{"formula": "Mo3WGe5Si3", "sg": "P4mm", "case": "neutral Si_{Mo} (next to 9 Ge and 1 Si), 48-atom supercell, elemental reference states", "xc": "DFT (PBEsol)", "energy of formation [eV]": 4.00}
{"formula": "ordered Si0.5Ge0.125Sn0.375", "sg": "P3m1", "case": "neutral Ge_{Si} (site 2 of 4), 32-atom supercell, elemental reference states", "xc": "DFT (PBEsol)", "energy of formation [eV]": -0.12}
{"formula": "AlWTa2C2", "sg": "P3m1", "case": "neutral V_{W} (6-fold site), 48-atom supercell, elemental reference states", "xc": "hybrid DFT (HSE06)", "remark": "doubtful: it includes the strain energy of another functional's geometry", "energy of formation [eV]": -0.18}
{"formula": "InCo2Sc", "sg": "P4/mmm", "case": "neutral In_{Sc}, 32-atom supercell, elemental reference states", "xc": "PET-OMAD-S (machine-learned potential)", "energy of formation [eV]": 1.21}
{"formula": "PtNaRbF6", "sg": "P312", "case": "neutral H_{i}, 27-atom supercell, elemental reference states", "xc": "DFT (PBEsol)", "energy of formation [eV]": 0.17}
{"formula": "Pt2SnZrS8", "sg": "P3m1", "case": "neutral Li_{i}, 36-atom supercell, elemental reference states", "xc": "hybrid DFT (HSE06)", "remark": "doubtful: it includes the strain energy of another functional's geometry", "energy of formation [eV]": -1.49}
{"formula": "Ca4LiB3N6", "sg": "Im-3m", "case": "neutral H_{i}, 28-atom supercell, elemental reference states", "xc": "WC", "remark": "doubtful: it includes the strain energy of another functional's geometry", "energy of formation [eV]": 1.52}
{"formula": "Ga6CuPd5", "sg": "C2/m", "case": "neutral Cu_{Pd} (site 3 of 3), 36-atom supercell, elemental reference states", "xc": "DFT (PBEsol)", "energy of formation [eV]": 1.07}
{"formula": "La3CuO6", "sg": "Cmc21", "case": "neutral O vacancy (site 2 of 4), 40-atom cell, from the pure elements", "xc": "r2SCAN+rVV10", "remark": "doubtful: it includes the strain energy of another functional's geometry", "energy of formation [eV]": 1.20}
{"formula": "ordered In0.875Ga0.125Se", "sg": "P3m1", "case": "neutral Ga_{i}, 48-atom supercell, elemental reference states", "xc": "HSE06+D3(BJ)", "remark": "doubtful: it includes the strain energy of another functional's geometry", "energy of formation [eV]": 1.51}
{"formula": "ordered Cd0.25Zn0.75O", "sg": "P21", "case": "neutral V_{O} (site 3 of 4), 32-atom supercell, elemental reference states", "xc": "DFT (LDA)", "remark": "doubtful: it includes the strain energy of another functional's geometry", "energy of formation [eV]": 3.03}
{"formula": "SrMgPt2Sn", "sg": "I-4m2", "case": "neutral Pt vacancy, 25-atom cell, from the pure elements", "xc": "DFT (PBEsol)", "energy of formation [eV]": 1.95}